Calculated properties

G0W0@ωB97X-D3(BJ)//ωB97X-D3(BJ) run on gaseous Cu(nacnac)(C2H4), name: (N,N'-dimethyl-2,4-pentanediiminato)(ethylene)copper (remark: not checked against measurements) finished: binding energy of occupied level 31, counted from the highest, with levels of like energy grouped = 23.9 eV, binding energy of occupied level 32, counted from the highest, with levels of like energy grouped = 24.5 eV, binding energy of occupied level 33, counted from the highest, with levels of like energy grouped = 27.5 eV
G0W0@ωB97X-D3(BJ)//ωB97X-D3(BJ) run on gaseous Ir(hfac)(CO)2, name: dicarbonyl(hexafluoroacetylacetonato)iridium (remark: not checked against measurements) finished: binding energy of occupied level 31, counted from the highest, with levels of like energy grouped = 25.0 eV, binding energy of occupied level 32, counted from the highest, with levels of like energy grouped = 26.1 eV, binding energy of occupied level 33, counted from the highest, with levels of like energy grouped = 33.3 eV, binding energy of occupied level 34, counted from the highest, with levels of like energy grouped = 35.2 eV, binding energy of occupied level 35, counted from the highest, with levels of like energy grouped = 38.6 eV